Simulation summary

monoclinic Hf<sub>0.5</sub>Zr<sub>0.5</sub>O<sub>2</sub> (P21/c) (epitaxial constraint: polar phase (111), biaxial strain +1%, orientation of lowest energy for this phase, 1 SQS, Hf<sub>16</sub>Zr<sub>16</sub>O<sub>64</sub>) was studied in r²SCAN+rVV10, where its ECN(Hf) equals 6.7, its mean bond length around Hf equals 2.122 angstrom, its ECN(Zr) equals 6.7, its mean bond length around Zr equals 2.133 angstrom, its ECN(O) equals 3.4 and its mean bond length around O equals 2.124 angstrom.
Within r²SCAN+rVV10, monoclinic HfO<sub>2</sub> (P21/c) (epitaxially strained to the (001) plane of the polar phase at -2% biaxial strain, in its own lowest-energy orientation) is found to have an ECN(Hf) of 6.7, a mean bond length around Hf of 2.108 angstrom, an ECN(O) of 3.4 and a mean bond length around O of 2.107 angstrom.
the tetragonal P42/nmc phase of HfO<sub>2</sub> with 3.12% of the O sublattice left vacant without charge compensation (Hf<sub>32</sub>O<sub>62</sub> periodic cell, no epitaxial constraint, relaxed lattice) was studied in r²SCAN+rVV10, where its ECN(Hf) equals 6.4, its mean bond length around Hf equals 2.138 angstrom, its ECN(O) equals 3.3 and its mean bond length around O equals 2.138 angstrom.